We ran DFT-LDA on a 4-layer stack of InSe in AbbA BccB CaaC AbbA stacking (sites lettered from the bottom, anions in capitals, doped by two symmetric gates, carriers at 300 K, atoms held fixed) (remark: not checked against measurements) and found that its carrier fraction in layer 3 (counted from the bottom) at 1×10¹³ cm⁻² hole doping is 0.34, its carrier fraction in layer 4 (counted from the bottom) at 1×10¹³ cm⁻² hole doping is 0.17, its carrier fraction in layer 1 (counted from the bottom) at 0.3×10¹³ cm⁻² hole doping is 0.15, its carrier fraction in layer 2 (counted from the bottom) at 0.3×10¹³ cm⁻² hole doping is 0.34, its carrier fraction in layer 3 (counted from the bottom) at 0.3×10¹³ cm⁻² hole doping is 0.35 and its carrier fraction in layer 4 (counted from the bottom) at 0.3×10¹³ cm⁻² hole doping is 0.16.